Calculated properties

otherwise Cl-covered Ge(001)-2×1, reaction GaCl3(g) → GaCl2* + Cl* (dissociative adsorption) at the two atoms of one dimer (bare Ge and bare Ge), 2.56 nm² cell by HSE06-D3(BJ)//r²SCAN+rVV10 with a ωB97M-V cluster correction (remark: r2SCAN+rVV10 missed its lab check on barriers; a higher saddle may lie on the way; a lower path may exist; the saddle covers only a later part of the step) => E_act, measured from the start of the reaction coordinate 0.01 eV, apparent activation energy (TS relative to the separated reactants) -1.71 eV, ΔE‡_rev 0.10 eV
bare Ru(0001) slab, HfCl4 adsorbed on a full inhibitor layer of (dimethylamino)trimethylsilane (bound by SiMe3(NMe2) → SiC5H14N* + ½ H2; 1.9 per nm²), less one molecule per cell,, 1.57 nm² periodic slab model by transition-state theory on r²SCAN+rVV10 (remark: not checked against measurements; with estimated vibrations) => Arrhenius activation energy of molecular desorption at 250 °C 3.12 eV, log₁₀ of the Arrhenius prefactor for desorption of the intact molecule, in s⁻¹, at 250 °C 17.6, log10 of the molecular desorption rate constant in s⁻¹ at 150 °C -19.6, log10 of the molecular desorption rate constant in s⁻¹ at 250 °C -12.5, log10 of the molecular desorption rate constant in s⁻¹ at 350 °C -7.6
α-cristobalite SiO₂(101) surface with 4.9 single silanol groups per nm², C atom (in C6H19BHfN3O2; bonded to 3 H and N; one of 6 alike) of the adsorbed product of the step B-O-H* + Hf(NMe2)4 → B-O-Hf(NMe2)3* + HNMe2 (earlier: BCl3 binds at O-H and loses Cl as HCl, then H2O replaces the grafted group's Cl with OH, releasing HCl (twice)), surface concentration Γ = 0.61 nm⁻² by r²SCAN ΔSCF on r²SCAN+rVV10 geometries (remark: its lab check passed, but had no case like this; the product may have lower forms) => E_B(C 1s) (adsorbate-free surface E_vac = 0, calibrated to one experimental line) 290.76 eV
Ag/o-ZrO₂/Ag stack in short circuit ((001)-oriented Pca2_1 film, (111)-oriented metal), 8 cation layers thick, fcc Ag strained to match the film, abrupt interfaces, single domain, polarization referenced to cubic fluorite by r²SCAN+rVV10 (remark: not checked against measurements; the electrode is strained by up to 5.3%) => out-of-plane E-field in the film (negative if depolarizing) -0.5 MV/cm